Task: estimate the r2SCAN result for La2AuGe3 (C2/m).
Answer: Re εr at 633 nm wavelength 4.2 and imaginary relative permittivity (2nk) at 633 nm 20